DFT results

Task: estimate the r2SCAN result for Ti2WCo3Al2Ge [Pm].
Answer: volume 14 Å³ per atom